DFT results

| Compound | Case | Method | IAO charge on Sc [e] | Mean IAO partial charge per coordinated H3SiO4 [e] | Mean IAO partial charge on the H₂O ligands [e] | Highest IAO charge on any H atom [e] |
|---|---|---|---|---|---|---|
| aqueous-phase [Sc(H3SiO4)2(H2O)4]+ | octahedral, singlet, ligand bound by 2 O, protonated at O ×6; ligand, in any protonation state: silicate | ωB97M-V/SMD//B3LYP-D4 with no outer waters | 1.39 | -0.57 | 0.19 | 0.443 |